DFT-PBEsol run on CoFeB2 (space group Imm2, orthorhombic) (remark: without LO-TO splitting) finished: highest phonon wavenumber at q = 0 (without LO–TO splitting) = 900 cm⁻¹
DFT-r2SCAN run on ZnTiZr (space group I4mm, tetragonal) (remark: without LO-TO splitting) finished: highest phonon wavenumber at q = 0 (without LO–TO splitting) = 247 cm⁻¹
MACE-MPA-0 (machine-learned potential) run on Ca2CrN2 (space group C2/m) (remark: without LO-TO splitting) finished: highest phonon wavenumber at q = 0 (without LO–TO splitting) = 644 cm⁻¹
SevenNet-0 (machine-learned potential) run on TaMoRuPt (space group Ama2) (remark: without LO-TO splitting) finished: highest phonon wavenumber at q = 0 (without LO–TO splitting) = 279 cm⁻¹
SevenNet-0 (machine-learned potential) run on A15 IrV3, uniaxial [001] strain of +3%, laterally clamped (remark: without LO-TO splitting) finished: highest phonon wavenumber at q = 0 (without LO–TO splitting) = 187 cm⁻¹
r2SCAN+rVV10 run on HfSe2 (space group P63mc) (remark: without LO-TO splitting) finished: highest phonon wavenumber at q = 0 (without LO–TO splitting) = 232 cm⁻¹
DFT-PBEsol run on InGa2PBi2 (space group P3m1, trigonal) (remark: without LO-TO splitting) finished: highest phonon wavenumber at q = 0 (without LO–TO splitting) = 317 cm⁻¹
DFT-PBEsol run on Zn2Cu2La (space group I4/mmm, tetragonal), under biaxial strain of +2% in the (110) plane (remark: without LO-TO splitting) finished: highest phonon wavenumber at q = 0 (without LO–TO splitting) = 194 cm⁻¹